Simulation summary

compound, space group, case, functional, result
trigonal C₄MoSi₃, P3m1, -, DFT (PBE), elastic constant C33 491.1 GPa; elastic constant C44 107.7 GPa
L10 NiFe, P4/mmm, "(101) surface, 12.4 Å film", DFT (PBE), surface energy 2.13 J/m2
orthorhombic HZO (100), Cmmm, 13.8 Å film, HSE06@PBE, calculated band gap 5.63 eV
monoclinic BrCl₅K₆ (110), P2/m, 7.9 Å film, hybrid DFT (HSE06), electron affinity 1.74 eV